Calculated properties

## SnGe8C (No. 8), point defect In_Ge (site 4 of 8), 1 of 24 replaced
hybrid DFT (HSE06) results
ΔE_sub: 0.82 eV

## Pd3Pt (No. 187), point defect Ir_Pt, 1 of 9 replaced
optB88-vdW results
remark: doubtful: it includes the strain energy of another functional's geometry
ΔE_sub: 0.40 eV

## Ca3AsClBr2 (P4/mmm), Sb substituting for As, 1 in 4
PET-OMat-S+D3(BJ) (machine-learned potential) results
ΔE_sub: 0.81 eV

## rhombohedral Bi2Te3 (R-3m), Si substituting for Te (6-fold site), 1 in 21
rVV10 results
ΔE_sub: 2.66 eV

## Sn2Na3F6Cl (No. 167), point defect Bi_Sn, 1 of 4 replaced
r²SCAN+rVV10 results
remark: doubtful: it includes the strain energy of another functional's geometry
ΔE_sub: 1.73 eV

## AuLa2LiO2Te2 (No. 115), point defect F_O (site 2 of 2), 1 of 8 replaced
DFT (r2SCAN) results
ΔE_sub: 0.62 eV

## HfSe3 (No. 11), point defect Ag_Se (site 2 of 3), 1 of 24 replaced
rVV10 results
remark: doubtful
ΔE_sub: 0.38 eV

## PdTl2F6 (Fm-3m), Sn substituting for Tl, 1 in 8
hybrid DFT (HSE06) results
remark: doubtful: it includes the strain energy of another functional's geometry
ΔE_sub: -0.48 eV

## orthorhombic FeB4, point defect C_B (6-fold site), 1 of 32 replaced
PET-OMat-S (machine-learned potential) results
ΔE_sub: 1.86 eV

## Ga6Ta10C (No. 162), point defect Si_Ga, 1 of 12 replaced
r²SCAN+SOC results
remark: doubtful: it includes the strain energy of another functional's geometry
ΔE_sub: -0.89 eV

## AgTi3S6 (No. 163), point defect Br_S, 1 of 24 replaced
optB88-vdW results
remark: doubtful: it includes the strain energy of another functional's geometry
ΔE_sub: 0.00 eV

## CaAu4Al8Si (P4mm), Ag substituting for Au (site 4 of 4), 1 in 8
r²SCAN+SOC results
remark: doubtful: it includes the strain energy of another functional's geometry
ΔE_sub: 1.31 eV

## CsC (Pnma), P substituting for C (6-fold site), 1 in 16
r²SCAN+D3(BJ)-ATM results
ΔE_sub: 0.49 eV

## CrRb3O8 (No. 121), point defect Mn_Cr, 1 of 4 replaced
DFT (r2SCAN) results
ΔE_sub: 2.07 eV

## Co4InSe8 (I-4m2), S substituting for Se (3-fold site), 1 in 16
PET-OMAD-S (machine-learned potential) results
ΔE_sub: -0.15 eV

## WTaS4 (No. 160), point defect P_S (site 4 of 4), 1 of 16 replaced
rVV10 results
ΔE_sub: 2.09 eV

## Sc3SiS2 (No. 12), point defect In_Sc (site 1 of 2), 1 of 15 replaced
OFR2 results
remark: doubtful: it includes the strain energy of another functional's geometry
ΔE_sub: 3.33 eV

## Zn7PtSr2 (No. 21), point defect Al_Zn (site 4 of 5), 1 of 21 replaced
DFT (r2SCAN) results
remark: doubtful
ΔE_sub: -0.02 eV

## CuTa3 (No. 223), point defect Nb_Ta, 1 of 24 replaced
DFT-PBEsol results
ΔE_sub: -0.07 eV

## WTa2Se4Te2 (No. 156), point defect I_Se (site 2 of 4), 1 of 16 replaced
hybrid DFT (HSE06) results
remark: doubtful: it includes the strain energy of another functional's geometry
ΔE_sub: 0.03 eV

## TaTe4 (No. 15), point defect Ag_Ta, 1 of 6 replaced
r²SCAN+SOC results
remark: doubtful: it includes the strain energy of another functional's geometry
ΔE_sub: 2.04 eV

## Ti2NAs (No. 194), point defect Bi_Ti, 1 of 16 replaced
hybrid DFT (HSE06) results
ΔE_sub: 7.57 eV

## ordered Ba0.5Ca0.5Te2 (No. 125), point defect Sc_Ca, 1 of 8 replaced
DFT (r2SCAN) results
ΔE_sub: 1.30 eV

## Mo3NbZr2N6 (No. 149), point defect Sn_Zr (site 1 of 2), 1 of 6 replaced
DFT-PBEsol results
ΔE_sub: 5.86 eV

## open-framework Si (Si24), point defect Ti_Si (site 3 of 3), 1 of 36 replaced
MACE-MPA-0 (machine-learned potential) results
ΔE_sub: 1.96 eV

## La3Co2Ni4 (C2/m), Y substituting for La (site 2 of 2), 1 in 9
PET-OMat-S (machine-learned potential) results
ΔE_sub: -0.17 eV

## Ga4Pt6Sr (No. 187), point defect Pb_Ga (9-fold site), 1 of 12 replaced
vdW-DF-cx results
remark: doubtful: it includes the strain energy of another functional's geometry
ΔE_sub: 2.52 eV

## Ge2SiN4 (R3m), Ga substituting for Si (4-fold site), 1 in 4
DFT (LDA) results
remark: doubtful: it includes the strain energy of another functional's geometry
ΔE_sub: 2.78 eV

## K2P2O5F2 (No. 15), point defect Cs_K, 1 of 8 replaced
DFT (LDA) results
remark: doubtful: it includes the strain energy of another functional's geometry
ΔE_sub: 0.32 eV

## gamma-Nb4N3 (I4/mmm), Y substituting for Nb (5-fold site), 1 in 20
PET-OMAD-S (machine-learned potential) results
ΔE_sub: -0.83 eV

## HfPd3Ga2 (P-3m1), Li substituting for Pd (next to 7 Ga, 1 Hf and 6 Pd), 1 in 18
r²SCAN+SOC results
remark: doubtful: it includes the strain energy of another functional's geometry
ΔE_sub: 0.39 eV

## ordered W0.5Mo0.5Se0.5Te1.5 (No. 187), point defect Nb_W (next to 6 Te), 1 of 6 replaced
rev-vdW-DF2 results
ΔE_sub: -0.96 eV